Simulation summary

r2SCAN run on C in place of Ge or Si at the interface of SiO2 on Si0.75Ge0.25(001), 0.83×10¹⁴ per cm² (remark: an idealized interface; this method failed its lab check) finished: segregation energy (from the interior of Si0.75Ge0.25) = -0.98 eV, potential step from the dopant (rise of SiO2's bands against Si0.75Ge0.25's) = -0.02 eV
r2SCAN run on Bi_Si substitutional impurity at the PtSi(110)∥Si(111) interface, 1.3×10¹⁴ per cm² (remark: an idealized interface; this method failed its lab check) finished: segregation energy (from the interior of Si) = -1.46 eV, segregation energy (from the interior of PtSi) = -2.07 eV, partition energy (inside PtSi less inside Si) = 0.61 eV, shift of the electron barrier (doped less clean) = -0.03 eV
r2SCAN run on Be in place of Ge or Si at the interface of Si0.5Ge0.5 on Si(110), 0.6×10¹⁴ per cm² (remark: the alloy is an ordered stand-in) finished: segregation energy (from the interior of Si) = -0.61 eV, segregation energy (from the interior of Si0.5Ge0.5) = 0.06 eV
r2SCAN run on CoSi₂(111)/Si(111) interface (type B) with Ni substituted for Co, 0.65×10¹⁴ per cm² (remark: the contact is strongly strained; an idealized interface; this method failed its lab check) finished: segregation energy (from the interior of CoSi2) = 0.53 eV